DFT results

Compound	Case	Functional	Wiberg bond order from Mn to hydroxide	Lowest Wiberg bond order from Mn to water	Highest Wiberg bond order from Mn to water
aqueous [Mn(OH)(H2O)5]⁺	octahedral, sextet	ωB97M-V/SMD//B3LYP-D4 with no outer waters	0.33	0.12	0.13